With PBEsol, we obtain for substitutional lithium on the copper site (LiCu) in L12 Cu3Pd (16.7% Li) a density of states N(E) averaged over approximately EF ± 0.4 eV of 0.310 states/eV per atom.